non-crystalline Ga-Zn oxide of metal composition Ga:Zn = 1:5, Zn atom (bonded to 4 O at 1.95 to 1.99 Å) (the higher in coupling of 2 such), non-defective cell, melt-quench realization 7 by HSE06 on r2SCAN geometries (remark: such values missed their lab check; a learned potential made the glass) -> C_Q (e²qQ/h) of ⁶⁷Zn 14.1 MHz